Calculated properties

hexagonal CoKBr3 (P63/mmc, #194) (antiferromagnetic order between adjacent (0001) planes) was studied in r²SCAN, where its magnetization M equals 0.0 μ_B/atom. orthorhombic NiGd2SrO5 (Immm, #71) (keeping the BaGd2NiO5 lattice) was studied in BEEF-vdW, where its magnetization M equals 1.8 μ_B/atom. tetragonal Sn2FeSrGe (I4mm, #107) was studied in optB88-vdW, where its magnetization M equals 0.2 μ_B/atom. trigonal CrRbSe2O8 (P-3, #147) was studied in r²SCAN, where its magnetization M equals 0.2 μ_B/atom. Within vdW-DF-cx, monoclinic C4H12CuN2O6 (C2/c, #15) is found to have a magnetization M of 0.0 μ_B/atom. Within rVV10, V2MoS2Se4 (P3m1) is found to have a magnetization M of 0.2 μ_B/atom. Within r²SCAN, orthorhombic Co2USi2 (Fmmm, #69) (+3% (001) biaxial strain) is found to have a magnetization M of 0.3 μ_B/atom. Within HSE06, triclinic K2H4CoSe2O10 (P-1, #2) (keeping the K2H4CoS2O10 lattice) is found to have a magnetization M of 0.2 μ_B/atom.